Calculated properties

When thermal-mode ALD Ir on Ir(111) (precursor: Ir(CH2CHCH2)3, co-reactant: N2O) (doses: 10 Pa for 2 s then 100 Pa for 10 s, with 5 s purges) is calculated with a mean-field microkinetic model on rev-vdW-DF2 (worse than guessing on published processes) (remark: this model missed its lab check; the precursor already loosens a ligand as it lands; the model has no sink for the precursor's carbon, so any that stays limits growth; self-limited growth), the net growth per cycle (GPC) of Ir at 300 °C is 1.8 atoms/nm².